First-principles data

At the PBE+U level, GdSm3Co14C6 [P6/mmm] shows a formation energy of -0.1 eV per atom.
At the r2SCAN level, NbGe2 [Pnma] (remark: doubtful: it includes the strain energy of another functional's geometry) shows a formation energy of -0.2 eV per atom. In the lab, NbGe2 (hexagonal, P6222) shows a formation enthalpy of -87.1 kJ/mol (298 K, derived from disproportionation temperature and thermodynamic data).
At the r2SCAN level, ZnAl2SiO6 [P4/mmm] shows a formation energy of -1.4 eV per atom.
According to LDA, Lu3InGaN5 [R3m] has a formation energy of -1.3 eV per atom.
At the revPBE+D3(BJ) level, Al3NPSb [P3m1] shows a formation energy of -0.2 eV per atom.
According to r2SCAN, Pb2LaNaO6 [I-42m] has a formation energy of -1.8 eV per atom.
According to r2SCAN+D3(BJ), CdCs2F2Cl2 [P4/mmm] has a formation energy of -2.4 eV per atom.
According to PBE, V9Ga2Sn [Pmmm] has a formation energy of -0.1 eV per atom.
At the PBEsol level, a sheet of SrBiS2F shows a formation energy of -1.8 eV per atom.
According to LDA, SnTaS4 [P-3m1] (remark: doubtful: it includes the strain energy of another functional's geometry) has a formation energy of -0.7 eV per atom.
According to PET-OMat-S (machine-learned potential), ordered Si0.5Ge0.375Sn0.125 [P3m1] has a formation energy of 0.1 eV per atom.
At the PBE level, LiIn2 [P-3m1] shows a formation energy of -0.2 eV per atom.
According to PBE, CuNiCo [I4mm] has a formation energy of 0.1 eV per atom.
According to WC, Ge4SSe2Te [Pmm2] has a formation energy of -0.2 eV per atom.
At the PBEsol level, Co3Pt2Ni3 [P4mm] shows a formation energy of -0.1 eV per atom.
At the r2SCAN level, Mn3CrAgO8 [C2/m] (remark: doubtful: it includes the strain energy of another functional's geometry) shows a formation energy of -1.8 eV per atom.
At the PET-MAD-S 1.6+D3(BJ) (machine-learned potential) level, HgBrI [P-4m2] shows a formation energy of -0.6 eV per atom.
According to PBE+D3(BJ), Sn3S2Se4 [Cm] has a formation energy of -0.4 eV per atom.
According to PBE, H2CoSeO5 [C2/c] has a formation energy of -0.8 eV per atom.
At the PBEsol level, CuNiMn2 [R3m] shows a formation energy of 0.1 eV per atom.
According to r2SCAN, IrW2NbO8 [Cmmm] (remark: doubtful: it includes the strain energy of another functional's geometry) has a formation energy of -1.9 eV per atom.
According to PET-OMat-S+D3(BJ) (machine-learned potential), In4PAs2Sb [Amm2] has a formation energy of -0.1 eV per atom.
At the RPBE level, Ti2PbSrO6 [P4/mmm] shows a formation energy of -2.7 eV per atom.
At the PBE level, Ni3PtGeSi [P3m1] (remark: doubtful: it includes the strain energy of another functional's geometry) shows a formation energy of -0.4 eV per atom.